Crystal, Space group, Case, Functional, Remark, γ_surf [J m⁻²]
LaMg3Ga2(20-21) surface, P6/mmm, -, DFT-r2SCAN, -, 0.9
Ag2InAlO4(10-10) surface, P-3m1, -, DFT-r2SCAN, -, 0.6
A15 Nb3Ge, Pm-3n, (321) surface, DFT-r2SCAN, -, 2.1
orthorhombic ZnSnN2(1 0 0) surface, Pna21, -, DFT-r2SCAN, -, 1.6
CaW2Al4(1 1 0) surface, I4/mmm, -, DFT-r2SCAN, -, 1.7
Gd2Cu2As3O(1 0 -2) surface, P21/m, -, DFT-r2SCAN, -, 1.0
Sb2I2F11, C2, (111) surface, r²SCAN+rVV10, -, 0.1
Fe3Ge, Pm-3m, (211) surface, DFT-r2SCAN, -, 2.0
Cd5TeS4, I-4, (312) surface, DFT-r2SCAN, -, 0.4
CdTe(11-22) surface, P63mc, -, DFT-r2SCAN, -, 0.3
LiSr4B3N6(1 1 0) surface, Im-3m, -, r²SCAN+rVV10, may be polar, 1.4
B2 PdIn(2 2 1) surface, -, -, DFT-r2SCAN, -, 1.0
PdSiS3(2 0 -1) surface, C2/m, -, DFT-r2SCAN, -, 0.0
Pb3SnO8(11-20) surface, P3221, -, DFT-r2SCAN, perhaps lowered by a distortion, 0.5
LiNdSb2, P4/nmm, (112) surface, DFT-r2SCAN, -, 0.8
CaTi2O5(1 1 3) surface, Cmcm, -, DFT-r2SCAN, -, 1.0